[Boltzmann equation in r2SCAN] CaNb2O4 [Pbcm], temperature: 300: orientation-averaged phonon thermal conductivity at 300 K from r²SCAN Boltzmann transport calculations = 25.09 W m-1 K-1, lowest directional κ_L at 300 K (r2SCAN) = 10.65 W m-1 K-1, r2SCAN anisotropy ratio (max/min) of the lattice thermal conductivity κ_L at 300 K = 3.1, r2SCAN average phonon linewidth-to-frequency ratio at 300 K = 0.5 %, wave-like tunneling fraction of the lattice thermal conductivity at 300 K from the Boltzmann transport equation with r2SCAN = 1 %
[Boltzmann equation in r2SCAN+rVV10] orthorhombic inverse perovskite Sr₃SiO: orientation-averaged phonon thermal conductivity at 300 K from r²SCAN Boltzmann transport calculations = 2.70 W m-1 K-1, lowest directional κ_L at 300 K (r2SCAN, phonon BTE) = 2.63 W m-1 K-1, r2SCAN Boltzmann-transport lattice thermal conductivity anisotropy (highest/lowest direction) at 300 K = 1.05
[Boltzmann equation in r2SCAN] SrAl₂S₄ (strontium thioaluminate) [No. 97], temperature: 300: orientation-averaged phonon thermal conductivity at 300 K from r²SCAN Boltzmann transport calculations = 4.06 W m-1 K-1, lowest directional κ_L at 300 K (r2SCAN) = 1.94 W m-1 K-1, r2SCAN anisotropy ratio (max/min) of the lattice thermal conductivity κ_L at 300 K = 4.3, r2SCAN average phonon linewidth-to-frequency ratio at 300 K = 1.7 %, wave-like tunneling fraction of the lattice thermal conductivity at 300 K from the Boltzmann transport equation with r2SCAN = 3 %
[Boltzmann equation in r2SCAN+rVV10] Sr₃In₂P₄ [No. 58]: orientation-averaged phonon thermal conductivity at 300 K from r²SCAN Boltzmann transport calculations = 2.92 W m-1 K-1, lowest directional κ_L at 300 K (r2SCAN, phonon BTE) = 2.04 W m-1 K-1, r2SCAN Boltzmann-transport lattice thermal conductivity anisotropy (highest/lowest direction) at 300 K = 2.28
[Boltzmann equation in r2SCAN] BeSnB₂O₅ [No. 14], temperature: 300: orientation-averaged phonon thermal conductivity at 300 K from r²SCAN Boltzmann transport calculations = 3.89 W m-1 K-1, lowest directional κ_L at 300 K (r2SCAN) = 2.72 W m-1 K-1, r2SCAN anisotropy ratio (max/min) of the lattice thermal conductivity κ_L at 300 K = 2.3, r2SCAN average phonon linewidth-to-frequency ratio at 300 K = 1.7 %, wave-like tunneling fraction of the lattice thermal conductivity at 300 K from the Boltzmann transport equation with r2SCAN = 11 %
[Boltzmann equation in r2SCAN+rVV10] PbIn2S4 [Pnma], temperature: 300: orientation-averaged phonon thermal conductivity at 300 K from r²SCAN Boltzmann transport calculations = 0.73 W m-1 K-1, lowest directional κ_L at 300 K (r2SCAN, phonon BTE) = 0.57 W m-1 K-1, r2SCAN Boltzmann-transport lattice thermal conductivity anisotropy (highest/lowest direction) at 300 K = 1.82, mean fractional phonon linewidth ⟨Γ/ω⟩ at T = 300 K from vdW-corrected r²SCAN = 6.0 %, wave-like tunneling fraction of the lattice thermal conductivity at 300 K from r2SCAN with van der Waals corrections = 39 %
[Boltzmann equation in r2SCAN+rVV10] Tl2HfSe3 [P21/m], temperature: 300: orientation-averaged phonon thermal conductivity at 300 K from r²SCAN Boltzmann transport calculations = 0.69 W m-1 K-1
[Boltzmann equation in r2SCAN] Sr₃Co(CN)₃ [No. 176]: orientation-averaged phonon thermal conductivity at 300 K from r²SCAN Boltzmann transport calculations = 2.25 W m-1 K-1